* Ca4CdAs (space group P4/mmm): r²SCAN+D3(BJ) cell volume per atom 32 Å^3/atom
* CsGeAs (space group P3m1): r²SCAN cell volume per atom 31 Å^3/atom
* NbPdGa (space group Fmm2, orthorhombic): HSE06 cell volume per atom 15 Å^3/atom
* ordered Mg₀.₄Cd₀.₂Zn₀.₄Se (space group R3m, rhombohedral): PBEsol cell volume per atom 25 Å^3/atom